DFT results

- Al3BN3Sb (P3m1, #156): DFT-HSE06 (remark: without LO-TO splitting) highest Γ-point phonon frequency 899 cm⁻¹
- MgScIrRh (F-43m, #216): DFT-PBEsol (remark: without LO-TO splitting) highest Γ-point phonon frequency 316 cm⁻¹
- SrHfCoAs2 (I-4m2, #119): PET-OMat-S (machine-learned potential) (remark: without LO-TO splitting) highest Γ-point phonon frequency 239 cm⁻¹
- KCsMg2As2 (P4mm, #99): DFT-r2SCAN (remark: without LO-TO splitting) highest Γ-point phonon frequency 296 cm⁻¹
- Pb2CdI6 (P-31m, #162), -2.25% biaxial strain in the (0001) plane, other dimensions held: r2SCAN+D3(BJ) (remark: without LO-TO splitting) highest Γ-point phonon frequency 127 cm⁻¹
- V4Cr (R-3m, #166), +1.5% shear strain between [11-20] and [0001]: MACE-MPA-0 (machine-learned potential) (remark: without LO-TO splitting) highest Γ-point phonon frequency 293 cm⁻¹
- Mn2AlB2 MAB phase, +2% uniaxial strain along [100], other dimensions held: DFT-r2SCAN (remark: without LO-TO splitting) highest Γ-point phonon frequency 886 cm⁻¹
- TiCuAl2 (P4/mmm, #123): DFT-r2SCAN (remark: without LO-TO splitting) highest Γ-point phonon frequency 387 cm⁻¹